Calculations on a single Al adatom at a B-type step on Al(111) with In in every other edge site with r²SCAN+rVV10 (remark: this method missed its lab check on metal adatoms; the added element's arrangement is assumed; one such structure, met by chance) yield a free-atom-referenced adsorption energy once the atom has entered or restructured the surface of -3.709 eV.
Calculations on an isolated Ru adatom on Cu(100) whose top layer contains Ta at a fraction of 1/4 with r²SCAN+rVV10 (remark: this method missed its lab check on metal adatoms; the added element's arrangement is assumed; one such structure, met by chance) yield a free-atom-referenced adsorption energy once the atom has entered or restructured the surface of -7.090 eV.
Calculations on an Mo adatom at a close-packed step on Mo(110) with Cu at alternate step-edge sites with r²SCAN+rVV10 (remark: this method missed its lab check on metal adatoms; the slab's magnetism may be an artefact; the added element's arrangement is assumed; one such structure, met by chance) yield a free-atom-referenced adsorption energy once the atom has entered or restructured the surface of -5.919 eV.
With r²SCAN+rVV10, we obtain for a single Mo adatom on Si(100)-(2×1), with one H on each dimer atom (remark: this method missed its lab check on metal adatoms; one such structure, met by chance) a free-atom-referenced adsorption energy once the atom has entered or restructured the surface of -3.420 eV.
Calculations on a single ruthenium adatom at the Zn-substituted A step (square microfacet) of Ru(0001), Zn in every third edge site with PBEsol (remark: the same calculation in r2SCAN+rVV10 missed its lab check on metal adatoms; the added element's arrangement is assumed; one such structure, met by chance) yield a free-atom-referenced adsorption energy once the atom has entered or restructured the surface of -7.682 eV.
Calculations on one Mo atom adsorbed on bare β-Mo2N-type tetragonal W2N(001) with rev-vdW-DF2 (remark: the same calculation in r2SCAN+rVV10 missed its lab check on metal adatoms; the surface is metastable, as it has a lower form; one such structure, met by chance) yield a free-atom-referenced adsorption energy once the atom has entered or restructured the surface of -6.273 eV.
Calculations on a single Ir adatom at an A-type step on Ir(111) with 50% Ge in the edge row, at every other site with r²SCAN+rVV10 (remark: this method missed its lab check on metal adatoms; the added element's arrangement is assumed; one such structure, met by chance) yield a free-atom-referenced adsorption energy once the atom has entered or restructured the surface of -8.204 eV.
With RPBE, we obtain for a single Mo adatom on Co(0001) with Sb in a quarter of its top layer (remark: the same calculation in r2SCAN+rVV10 missed its lab check on metal adatoms; the added element's arrangement is assumed; one such structure, met by chance) a free-atom-referenced adsorption energy once the atom has entered or restructured the surface of -4.922 eV.